DFT results

When Zr on Hf's site next to a vacancy of Hf in monoclinic HfO2 (P21/c) is calculated with r2SCAN (remark: the host may rearrange around Zr_Hf–v_Hf(+1); a lower state of Zr_Hf–v_Hf(+1) may be missing; v_Hf(+1) can rearrange into a lower defect; the host may rearrange around v_Hf(+1); a lower state of v_Hf(+1) may be missing), the binding energy ((Zr_Hf–V_Hf)^{+} formed from Zr_Hf^{0} + V_Hf^{+}, energy cost of separating the pair) is 0.04 eV.